Calculated properties

## CaMg3(CO3)4 (R32, No. 155)
DFT (r2SCAN) results
Vzz at the Ca nucleus: -1.85 ×10²¹ V/m²
calcium electric field gradient (EFG) asymmetry parameter: 0.00
magnitude of CQ(Ca): 1.82 MHz
max. NQR freq. (Ca): 0.391 MHz
Vzz at the Mg nucleus: -0.33 ×10²¹ V/m²
magnesium electric field gradient (EFG) asymmetry parameter: 0.87

## Ca2RhIn6 (P-3m1, No. 164)
DFT (r2SCAN) results
Vzz at the Ca nucleus: 1.12 ×10²¹ V/m²
calcium electric field gradient (EFG) asymmetry parameter: 0.00
magnitude of CQ(Ca): 1.11 MHz
max. NQR freq. (Ca): 0.237 MHz
Vzz at the Rh nucleus: -1.74 ×10²¹ V/m²
rhodium electric field gradient (EFG) asymmetry parameter: 0.00

## Sr2LaIrO6 (C2/m, No. 12)
DFT (r2SCAN) results
Vzz at the Sr nucleus: -2.91 ×10²¹ V/m²
strontium electric field gradient (EFG) asymmetry parameter: 0.41
magnitude of CQ(Sr): 21.4 MHz
max. NQR freq. (Sr): 3.52 MHz
Vzz at the La nucleus: -8.86 ×10²¹ V/m²
lanthanum electric field gradient (EFG) asymmetry parameter: 0.59

## Ba2Ca2P2O (I4/mmm)
r2SCAN+rVV10 results
Vzz at the Ba nucleus: -1.71 ×10²¹ V/m²
barium electric field gradient (EFG) asymmetry parameter: 0.00
magnitude of CQ(Ba): 9.78 MHz
max. NQR freq. (Ba): 4.89 MHz
Vzz at the Ca nucleus: -5.36 ×10²¹ V/m²
calcium electric field gradient (EFG) asymmetry parameter: 0.08

## CsGa2H3P2O10 (P21/c, No. 14)
DFT (r2SCAN) results
Vzz at the Cs nucleus: -9.64 ×10²¹ V/m²
cesium electric field gradient (EFG) asymmetry parameter: 0.21
magnitude of CQ(Cs): 0.799 MHz
max. NQR freq. (Cs): 0.171 MHz
Vzz at the Ga nucleus: 5.12 ×10²¹ V/m²
gallium electric field gradient (EFG) asymmetry parameter: 0.69

## Li2UBr6 (P-31c, No. 163)
r2SCAN+rVV10 results
Vzz at the Br nucleus: 5.28 ×10²¹ V/m²
bromine electric field gradient (EFG) asymmetry parameter: 0.24
magnitude of CQ(Br): 39.4 MHz
max. NQR freq. (Br): 19.9 MHz

## manganese hexafluorozirconate (R-3, No. 148)
r2SCAN+U results
Vzz at the Mn nucleus: -0.155 ×10²¹ V/m²
manganese electric field gradient (EFG) asymmetry parameter: 0.00
magnitude of CQ(Mn): 1.24 MHz
max. NQR freq. (Mn): 0.372 MHz
Vzz at the Zr nucleus: -0.27 ×10²¹ V/m²
zirconium electric field gradient (EFG) asymmetry parameter: 0.00

## skutterudite CaFe4P12
DFT (r2SCAN) results
Vzz at the Ca nucleus: 0.00 ×10²¹ V/m²
Vzz at the Fe nucleus: 4.43 ×10²¹ V/m²
iron electric field gradient (EFG) asymmetry parameter: 0.00
Vzz at the P nucleus: -5.47 ×10²¹ V/m²
phosphorus electric field gradient (EFG) asymmetry parameter: 0.71

## TiNbCo (Cmcm, No. 63)
DFT (r2SCAN) results
Vzz at the Ti nucleus: 0.62 ×10²¹ V/m²
titanium electric field gradient (EFG) asymmetry parameter: 0.86
magnitude of CQ(Ti): 3.72 MHz
max. NQR freq. (Ti): 0.734 MHz
Vzz at the Nb nucleus: 0.92 ×10²¹ V/m²
niobium electric field gradient (EFG) asymmetry parameter: 0.51

## CsRbHfO3 (C2/c)
DFT (r2SCAN) results
Vzz at the Cs nucleus: -10.7 ×10²¹ V/m²
cesium electric field gradient (EFG) asymmetry parameter: 0.81
magnitude of CQ(Cs): 0.886 MHz
max. NQR freq. (Cs): 0.177 MHz
Vzz at the Rb nucleus: 5.46 ×10²¹ V/m²
rubidium electric field gradient (EFG) asymmetry parameter: 0.85

## CaLa3P4 (Pm-3m)
r2SCAN+rVV10 results
Vzz at the Ca nucleus: 0.00 ×10²¹ V/m²
Vzz at the La nucleus: -1.86 ×10²¹ V/m²
lanthanum electric field gradient (EFG) asymmetry parameter: 0.00
magnitude of CQ(La): 9.26 MHz
max. NQR freq. (La): 1.99 MHz

## NiPdBi2 (P-3m1, No. 164)
DFT (r2SCAN) results
Vzz at the Ni nucleus: -2.77 ×10²¹ V/m²
nickel electric field gradient (EFG) asymmetry parameter: 0.00
magnitude of CQ(Ni): 10.9 MHz
max. NQR freq. (Ni): 5.43 MHz
Vzz at the Pd nucleus: -5.67 ×10²¹ V/m²
palladium electric field gradient (EFG) asymmetry parameter: 0.00

## Y3In2Al (P4/mmm, No. 123)
DFT (r2SCAN) results
Vzz at the In nucleus: -0.45 ×10²¹ V/m²
indium electric field gradient (EFG) asymmetry parameter: 0.00
magnitude of CQ(In): 8.38 MHz
max. NQR freq. (In): 1.40 MHz
Vzz at the Al nucleus: 0.01 ×10²¹ V/m²

## AgCrSnSe4 (Imma, No. 74)
DFT (r2SCAN) results
Vzz at the Ag nucleus: -2.79 ×10²¹ V/m²
silver electric field gradient (EFG) asymmetry parameter: 0.76
Vzz at the Cr nucleus: -0.53 ×10²¹ V/m²
chromium electric field gradient (EFG) asymmetry parameter: 0.58
magnitude of CQ(Cr): 1.91 MHz
max. NQR freq. (Cr): 1.01 MHz

## CsRb2LaBr6 (P21/c, No. 14)
r2SCAN+rVV10 results
Vzz at the Cs nucleus: 5.00 ×10²¹ V/m²
cesium electric field gradient (EFG) asymmetry parameter: 0.85
magnitude of CQ(Cs): 0.414 MHz
max. NQR freq. (Cs): 0.082 MHz
Vzz at the Rb nucleus: 2.64 ×10²¹ V/m²
rubidium electric field gradient (EFG) asymmetry parameter: 0.54

## LaCu2Sb2O4Te2 (I4/mmm, No. 139)
r2SCAN+rVV10 results
Vzz at the La nucleus: -16.0 ×10²¹ V/m²
lanthanum electric field gradient (EFG) asymmetry parameter: 0.00
magnitude of CQ(La): 79.5 MHz
max. NQR freq. (La): 17.0 MHz
Vzz at the Cu nucleus: 0.68 ×10²¹ V/m²
copper electric field gradient (EFG) asymmetry parameter: 0.00

## Ti2VZnN (P4/mmm, No. 123)
DFT (r2SCAN) results
Vzz at the Ti nucleus: -8.00 ×10²¹ V/m²
titanium electric field gradient (EFG) asymmetry parameter: 0.16
magnitude of CQ(Ti): 47.8 MHz
max. NQR freq. (Ti): 10.2 MHz
Vzz at the V nucleus: -10.2 ×10²¹ V/m²
vanadium electric field gradient (EFG) asymmetry parameter: 0.00

## Hf5TaC4 (C2/m, No. 12)
DFT (r2SCAN) results
Vzz at the Ta nucleus: -11.2 ×10²¹ V/m²
tantalum electric field gradient (EFG) asymmetry parameter: 0.16
magnitude of CQ(Ta): 855 MHz
max. NQR freq. (Ta): 183 MHz

## C12H9Cl3N2Sn (P-1, No. 2)
r2SCAN+rVV10 results
Vzz at the Sn nucleus: -21.8 ×10²¹ V/m²
tin electric field gradient (EFG) asymmetry parameter: 0.03

## Li2CaTiO4 (I-42m)
DFT (r2SCAN) results
Vzz at the O nucleus: 1.03 ×10²¹ V/m²
oxygen electric field gradient (EFG) asymmetry parameter: 0.26
magnitude of CQ(O): 0.636 MHz
max. NQR freq. (O): 0.188 MHz

## Sr2ZnUO6 (P21/c)
DFT (r2SCAN) results
Vzz at the Sr nucleus: -4.43 ×10²¹ V/m²
strontium electric field gradient (EFG) asymmetry parameter: 0.53
magnitude of CQ(Sr): 32.7 MHz
max. NQR freq. (Sr): 5.32 MHz
Vzz at the Zn nucleus: -0.47 ×10²¹ V/m²
zinc electric field gradient (EFG) asymmetry parameter: 0.77

## YbRhIn5 (P4/mmm, No. 123)
DFT (r2SCAN) results
Vzz at the Rh nucleus: -0.83 ×10²¹ V/m²
rhodium electric field gradient (EFG) asymmetry parameter: 0.00

## BaCu4As2 (R-3m, No. 166)
DFT (r2SCAN) results
Vzz at the Ba nucleus: -9.44 ×10²¹ V/m²
barium electric field gradient (EFG) asymmetry parameter: 0.00
magnitude of CQ(Ba): 53.9 MHz
max. NQR freq. (Ba): 26.9 MHz
Vzz at the As nucleus: -1.24 ×10²¹ V/m²
arsenic electric field gradient (EFG) asymmetry parameter: 0.00

## YTaRh2 (P4/mmm, No. 123)
DFT (r2SCAN) results
Vzz at the Y nucleus: -12.3 ×10²¹ V/m²
yttrium electric field gradient (EFG) asymmetry parameter: 0.00
Vzz at the Ta nucleus: 8.71 ×10²¹ V/m²
tantalum electric field gradient (EFG) asymmetry parameter: 0.00
magnitude of CQ(Ta): 668 MHz
max. NQR freq. (Ta): 143 MHz